clean Si(001)-2×1, strained by −1.5% in its plane, reaction Ge2H6(g) → GeH3* + GeH3* (dissociative adsorption; the two halves go to facing atoms of two dimer rows) at whichever two nearby dimer atoms give the lowest path (bare Si and bare Si), 2.29 nm² cell by transition-state theory on r2SCAN+rVV10 (remark: this method missed its lab check on barriers; a state with two lone dangling bonds may have a lower, spin-polarized form) => log10 k (s⁻¹) for barrier crossing from the adsorbed state, 800 °C 9.7, log10 k (s⁻¹) for barrier crossing from the adsorbed state, 1000 °C 10.2